First-principles data

Q: What does r2SCAN give for an O dangling bond singly backed by Si near the interface of SiO2 on Si0.5Ge0.5(001) coherently strained to Si (5.3 Å into the amorphous SiO2 from interface 1, total charge 0, reaction: O-H + H′2 → O-H′ + HH′) (remark: one path at one site in one model; the reactants have a lower arrangement; the same calculation in HSE06 missed its lab check)?
A: The EIS − [E(neutral passivated site) + E(H2, gas)] is 0.13 eV.

Task: estimate the RPBE result for an N DB with three Al back bonds near the Al2O3/(0001) Al0.25Ga0.75N interface (1.1 Å into the Al0.25Ga0.75N from interface 2, the N face, (000-1), of Al0.25Ga0.75N against Al2O3, total charge 0, reaction: N-H + H′2 → N-H′ + HH′) (remark: one path at one site in one model; not checked against measurements).
Answer: EIS − [E(neutral passivated site) + E(H2, gas)] 1.47 eV, TS energy vs. isolated neutral passivated site + H2(g) 3.32 eV and final-state energy relative to the isolated neutral passivated site and gas-phase H2 1.46 eV

Task: estimate the RPBE result for a near-interface Ga dangling bond backed by three N, SiO2 on the polar faces of Al0.25Ga0.75N (0.6 Å into the Al0.25Ga0.75N from interface 1, the metal face, (0001), of Al0.25Ga0.75N against SiO2, total charge 0, reaction: Ga-H + H′2 → Ga-H′ + HH′) (remark: one path at one site in one model; not checked against measurements).
Answer: EIS − [E(neutral passivated site) + E(H2, gas)] 0.52 eV and final-state energy relative to the isolated neutral passivated site and gas-phase H2 0.52 eV

Task: estimate the HSE06 result for an N dangling bond (backed by three Si) near the interface of Si3N4 on Si(111) (5.2 Å into the amorphous Si3N4 from interface 1, total charge 0, reaction: N-H + H′2 → N-H′ + HH′) (remark: one path at one site in one model; not checked against measurements).
Answer: EIS − [E(neutral passivated site) + E(H2, gas)] 0.66 eV and final-state energy relative to the isolated neutral passivated site and gas-phase H2 0.66 eV